Simulation summary

Task: estimate the HSE06 on r2SCAN geometries result for a Zn atom (bonded to 4 O; 2.72 Å from the defect) at an O vacancy holding one H (charge -1; as H on metal; the missing O was bonded to 1 In, 1 Ga and 2 Zn; nearest metals Ga at 1.2 Å, Ga at 1.7 Å, Ga at 2.8 Å, Zn at 3.0 Å and In at 3.3 Å) in non-crystalline InGaZnO4 formed by cooling at 3 kelvin per picosecond (remark: such values missed their lab check; a learned potential made the glass; it may ionize in a larger cell; metals trap two of the electrons, and in HSE06 such forms are almost never as stable as charge +1; the sign means little, as η is near 1).
Answer: ⁶⁷Zn quadrupolar coupling constant C_Q 20.1 MHz